Simulation summary

Q: What does DFT-r2SCAN give for VCrCsCl6(11-20) surface [P312, trigonal] (film thickness 12.4 Å)?
A: The electron affinity (EA) is 5.04 eV.

Q: What does SG4 give for CuAuBa2As2(11-20) surface [P-6m2, hexagonal] (film thickness 8.8 Å)?
A: The electron affinity (EA) is 2.60 eV.

Q: What does r²SCAN+D3(BJ)-ATM give for a Vac_Se⁰ center (site 4 of 5) in a sheet of Sn4TiS5Se5 (30 atoms per supercell)?
A: The electron affinity (EA) is 5.54 eV.

Q: What does revTPSS give for HfK2H6(10-10) surface [P-62m, hexagonal] (film thickness 5.4 Å)?
A: The electron affinity (EA) is 0.62 eV.

Task: estimate the DFT-r2SCAN result for lithium metatitanate(010) surface [C2/c, monoclinic] (film thickness 8.6 Å).
Answer: electron affinity (EA) 4.09 eV

Q: What does DFT-HSE06 give for iron indium selenide(101) surface [I-42m, tetragonal] (film thickness 10.3 Å) (remark: doubtful: this k-mesh is coarse for a metal)?
A: The electron affinity (EA) is 4.64 eV.

Task: estimate the HSE06+D3(BJ) result for a sheet of orthorhombic SiP2 [Pnma] (3 layers).
Answer: electron affinity (EA) 4.01 eV

Task: estimate the DFT-r2SCAN result for VLiSi2O6(001) surface [C2/c, monoclinic] (film thickness 4.9 Å).
Answer: electron affinity (EA) 4.65 eV

Q: What does DFT-r2SCAN give for the (11-20) surface of In3Ga2P2Sb3 [R3m] (8.6 Å film)?
A: The electron affinity (EA) is 3.87 eV.

Q: What does WC give for Y2CF2(11-20) surface [P-3m1, trigonal] (film thickness 10.9 Å)?
A: The electron affinity (EA) is 1.48 eV.

Q: What does DFT-HSE06 give for calcium carbonate(001) surface [P-1, triclinic] (film thickness 12.5 Å)?
A: The electron affinity (EA) is 0.90 eV.

Task: estimate the r²SCAN+D3(BJ)-ATM result for the (001) surface of LiBiF4 [I41/a] (11.2 Å film).
Answer: electron affinity (EA) 3.06 eV